Calculated properties

When a C atom (in CH3; bonded to 3 H, and to C of the surface) of reacted AlMe2Cl (split into CH3AlCl (on O) and C2H6 (with CH3 from the slab, with no bond to the surface)) on (101) face of alpha-cristobalite (SiO2) bearing 4.9 OCH3 groups per square nanometer (surface coverage 0.61 nm⁻²) is calculated with PBEsol ΔSCF on r2SCAN+rVV10 geometries (remark: not checked against measurements; other products may be lower), the C 1s XPS chemical shift vs. gas-phase Al(CH3)2Cl (its C bonded to 3 H and Al) is -1.00 eV.